Computed values

bare Co(0001) surface, surface Co atom (bonded to 9 Co, and to Cl and Zr of the adsorbate; 0.1 Å above the adsorbate-free surface's top heavy atom; one of 2 alike) beside intact adsorbed ZrCl4, θ = 1.19 nm⁻²
functional: RPBE ΔSCF on r2SCAN+rVV10 geometries
remark: its lab check passed, but had no case like this; about the mean of a spin-split line
Co 2p3/2 binding energy shift relative to the substrate peak: -0.17 eV

CoSi2(111) without adsorbates, its outer trilayer consisting of one Co plane between two Si planes, surface Co atom (bonded to 7 Si, and to Ga of the adsorbate; 0.6 Å below the adsorbate-free surface's top heavy atom) beside reacted GaCl3 (split into Cl2Ga (on Co and Si) and Cl (on Co and Si)), θ = 0.91 nm⁻²
functional: r2SCAN ΔSCF on r2SCAN+rVV10 geometries
remark: its lab check passed, but had no case like this; other products may be lower
Co 2p3/2 binding energy shift relative to the substrate peak: -0.04 eV
Co 2p3/2 CLS in the initial-state approximation, relative to the substrate peak: 0.06 eV
final-state term of ΔEB(Co 2p3/2) relative to the substrate peak: -0.10 eV

hydroxylated m-HfO2(-111) with terminal and bridging OH coverages of 2.3 and 2.3 nm⁻², Co atom (in C5H5Co; bonded to 5 C, and to 2 O of the surface) of the adsorbed product of the step O-H* + CoCp2 → O-Co(C5H5)* + CpH, θ = 0.76 nm⁻²
functional: r2SCAN ΔSCF on r2SCAN+rVV10 geometries
remark: not checked against measurements; the product may have lower forms; less sure, as electrons probably drifted into a level that the hole pulls down; about the mean of a spin-split line; less sure for a transition metal in a compound
Co 2p3/2 CLS vs. Co bonded to 7 C in the free CoCp(CO)2 molecule: -1.71 eV
final-state (screening) part of the Co 2p3/2 shift (relative to Co bonded to 7 C in gaseous CoCp(CO)2): -1.04 eV